DFT results

AuSr2As (R-3m); PBEsol; cell volume per atom 30.8 A^3/atom
AlZn3Sc2 (Cm); PBEsol; cell volume per atom 17.1 A^3/atom